DFT (r2SCAN) gives molybdenum aluminum boride (MoAlB4) (Immm) a shear modulus of 169 GPa, a Young's modulus of 416 GPa, a Poisson ratio of 0.23, a density of 5.38 g/cm³, a hydrostatic bulk modulus of 250 GPa and a universal anisotropy index of 0.36.
DFT (r2SCAN) gives the Hf-Zr-Rh-Bi compound Hf3Zr3RhBi2 (P-62m) a shear modulus of 64.1 GPa, a Young's modulus of 163 GPa, a Poisson ratio of 0.27, a density of 11.1 g/cm³, a hydrostatic bulk modulus of 119 GPa and a universal anisotropy index of 0.18.
Experiment gives Pr2SiO4Te (α, orthorhombic) a density of 6.449 g/cm³ (single crystal, calculated from X-ray cell). DFT (r2SCAN) gives monoclinic Pr2SiO4Te a shear modulus of 38.7 GPa, a Young's modulus of 100 GPa, a Poisson ratio of 0.30, a density of 5.86 g/cm³, a hydrostatic bulk modulus of 78.6 GPa and a universal anisotropy index of 0.48.
r²SCAN+rVV10 predicts that Cs2AuH (Cmcm) has a shear modulus of 6.1 GPa, a Young's modulus of 15.8 GPa, a Poisson ratio of 0.29, a density of 5.35 g/cm³, a hydrostatic bulk modulus of 12.6 GPa and a universal anisotropy index of 1.1.